First-principles data

Q: What does PBEsol+SOC give for La2InCd (P4/mmm)?
A: The density of states within about 0.2 eV of the Fermi energy is 1.188 states/eV per atom and the average Fermi velocity is 2.380 10⁵ m/s.

Q: What does BEEF-vdW give for SrAu2Al3 (P6/mmm, #191)?
A: The density of states within about 0.2 eV of the Fermi energy is 0.335 states/eV per atom.

Task: estimate the DFT-r2SCAN result for La2NiP2 (I4/mmm, #139) (under biaxial strain of +1.5% in the (100) plane).
Answer: density of states within about 0.2 eV of the Fermi energy 0.262 states/eV per atom, E_strain 4.376 meV atom⁻¹ and mean in-plane stress σ∥ (positive = tensile) 1.855 GPa

Task: estimate the r2SCAN+SOC result for Ba2Al7Ge (P-4m2, #115).
Answer: density of states within about 0.2 eV of the Fermi energy 0.203 states/eV per atom

Q: What does DFT-HSE06 give for AgAuIn2 (Amm2) (remark: doubtful: the k-mesh, or the interpolation on it, may be too coarse)?
A: The density of states within about 0.2 eV of the Fermi energy is 0.278 states/eV per atom and the average Fermi velocity is 11.96 10⁵ m/s.

Task: estimate the optB88-vdW result for CaAg3Ga2 (Cmmm, #65) (under biaxial strain of -2% in the (001) plane).
Answer: density of states within about 0.2 eV of the Fermi energy 0.334 states/eV per atom

Q: What does LDA+U give for CaCo2Ge2 (I4/mmm)?
A: The density of states within about 0.2 eV of the Fermi energy is 0.442 states/eV per atom.

Task: estimate the DFT-HSE06 result for NiAlGa (Amm2, #38) (fixed NiZnGa cell) (remark: doubtful: the k-mesh, or the interpolation on it, may be too coarse).
Answer: density of states within about 0.2 eV of the Fermi energy 0.303 states/eV per atom